## zirconium aluminum chromium oxide Zr6AlCrO2 in #38
WC results
remark: doubtful: it includes the strain energy of another functional's geometry
enthalpy of mixing ΔH_mix from the Cmcm end members Zr3AlO and Zr3CrO: 5.480 meV/atom